Simulation summary

Task: estimate the DFT-LDA result for a Sb_Zn center in ZnBeSi₂P₄ (space group I4̄) (substituted fraction x = 1/4).
Answer: calculated energy separation between the highest filled and lowest empty states 0.000 eV

Task: estimate the HSE12 result for a neutral V_Nb center (site 2 of 3) in NbTiO₄ (space group Cm) (calculated in a cell of 36 atoms) (remark: doubtful: the run may have ended in a false, metastable or unconverged electronic or spin state).
Answer: density of states N(E) averaged over approximately EF ± 0.4 eV 0.220 states/eV per atom

Q: What does GGA-PBEsol give for a Si_As center (site 2 of 4) in Al₃Ga₂InAs₆ (space group R3) (substituted fraction x = 1/24)?
A: The energy of substitution is 1.83 eV.

Q: What does optB88-vdW give for Sr₂Zn₂GeSn (space group P6̄m2)?
A: The density of states N(E) averaged over approximately EF ± 0.4 eV is 0.312 states/eV per atom.

Experimentally, In0.25Ga0.75Sb (alloy, F-43m) has a band gap of 0.5 eV (polycrystal, 300 K, electrical and optical).
Q: What does HSE06 hybrid DFT give for ordered In₀.₂₅Ga₀.₇₅Sb (space group R3m)?
A: The calculated maximum gap around the Fermi energy is 0.353 eV and the calculated energy separation between the highest filled and lowest empty states is 0.353 eV.

Q: What does GGA-PBEsol give for Zr2AuAl2 (space group C2/m)?
A: The density of states N(E) averaged over approximately EF ± 0.4 eV is 0.630 states/eV per atom.

Task: estimate the GGA-PBEsol result for the (100) surface of Mn2GaGe (space group I4mm) (8.1 Å film) (remark: doubtful).
Answer: work function 4.25 eV

Task: estimate the r2SCAN meta-GGA result for a Lu_Ho center in Ho₂CN₂O₂ (space group P3̄m1) (substituted fraction x = 1/8).
Answer: energy of substitution 0.18 eV